First-principles data

When a-Al2O3-Ta2O5 (molar ratio 54:46) is calculated with r2SCAN meta-GGA (remark: a learned potential made the glass), the zero-frequency dielectric constant is 12.046.
When a-SiO2-La2O3 (molar ratio 69.3:30.7) is calculated with a learned potential, the density (d) is 4.396 g/cc, the number of atoms per unit volume is 67.521 atoms/nm³ and the mean cation co-ordination number is 5.540.
When amorphous Si37In12Te51 is calculated with r2SCAN with HSE06's shift (remark: a learned potential made the glass; this method failed a lab check: Tauc gap, between like materials), the computed band gap energy by the Tauc method is 1.017 eV.
We ran r2SCAN+rVV10 on a-S56Ge44 (remark: a learned potential made the glass) and found that its mean Born effective charge of germanium is 2.28 e and its mean Born effective charge of sulfur is -1.79 e.